SrHfGe₂O₇ (space group C2) (at a temperature of 300 K) was studied in DFT (r2SCAN), where its median speed (heat carriers along the worst direction) equals 2.1 km/s and its median lifetime (heat carriers along the worst direction) equals 6.1 ps.
Pb2YSbO6 (space group C2/c) was studied in DFT (r2SCAN), where its strongest infrared line equals 211 cm-1, its strongest infrared line's intensity equals 831 km/mol, its total infrared intensity equals 9433 km/mol and its highest polar longitudinal frequency equals 718 cm-1.
Within DFT (r2SCAN), zircon-type YAsO4 (space group I41/amd) is found to have an electronic permittivity of 3.34, an ionic permittivity of 6.01, a refractive index of 1.83, a birefringence of 0.116, a reflectance below the gap of 0.086 and an electronic polarisability of 8.22 Å³ per formula unit.
Within DFT (r2SCAN), CoGe₂ (space group Cmce) (at a temperature of 300 K) (remark: metallic, and in good metals electrons carry most of the heat; the lattice part leaves out scattering by electrons, so may be too high) is found to have an electronic thermal conductivity by Wiedemann Franz at 300 K of 40 W/(m K), a lattice thermal conductivity of 6.2 W/(m K), an isotopically pure lattice thermal conductivity of 6.4 W/(m K), a lattice thermal conductivity in 100 nm grains of 4.4 W/(m K), a lattice thermal diffusivity of 2.3 mm²/s, an isochoric heat capacity of 2.74 MJ/(m³ K) and a heat capacity weighted anharmonic linewidth percent of frequency of 1.5.
N-type carriers in BaSrZnAs₂ (space group Cmc2₁) was studied in HSE06 + spin-orbit coupling, where its Seebeck coefficient at 900 K (doping 1e+18 per cm³) equals -548 μV/K, its Seebeck coefficient at 900 K (doping 1e+19 per cm³) equals -354 μV/K and its Seebeck coefficient at 900 K (doping 1e+20 per cm³) equals -171 μV/K.
Hole transport in AgBiIn₄S₈ (space group R3m) was studied in HSE06 + spin-orbit coupling, where its Seebeck coefficient at 600 K (doping 1e+18 per cm³) equals 608 μV/K, its Seebeck coefficient at 600 K (doping 1e+19 per cm³) equals 510 μV/K, its Seebeck coefficient at 600 K (doping 1e+20 per cm³) equals 312 μV/K and its Seebeck coefficient at 600 K (doping 1e+21 per cm³) equals 106 μV/K.
Within DFT (r2SCAN), double perovskite Ba₂CaTeO₆ (at a temperature of 600 K) is found to have a frequency below which heat is carried (50%) of 79 cm-1 and a frequency below which heat is carried (90%) of 291 cm-1.
Within DFT (r2SCAN), La₂SiO₄(CO₃) (space group P-1) (at a temperature of 300 K) is found to have a lattice thermal conductivity (a) of 2.5 W/(m K), a lattice thermal conductivity (b) of 2.3 W/(m K) and a lattice thermal conductivity (c) of 2.1 W/(m K).
Within hybrid DFT (HSE06), BaAg₂SnSe₂S₂ (space group C2) is found to have an electronic permittivity of 6.21, a refractive index of 2.49, a birefringence of 0.232, a reflectance below the gap of 0.183 and an electronic polarisability of 31.8 Å³ per formula unit.
Within DFT (r2SCAN), orthorhombic LaLuO₃ is found to have a highest mode slope of 5.7 cm-1/GPa, a highest mode Gruneisen parameter of 1.39, a least Gruneisen parameter of modes from 50 cm-1 of 0.39 and a bulk modulus of 154 GPa.
Within DFT (r2SCAN), InPF₆ (space group R-3m) is found to have a strongest infrared line of 792 cm-1, a strongest infrared line's intensity of 1257 km/mol, a total infrared intensity of 2587 km/mol and a highest polar longitudinal frequency of 898 cm-1.
Mg3Nb2O8 (space group Cmce) was studied in DFT (r2SCAN), where its highest polar longitudinal frequency equals 891 cm-1.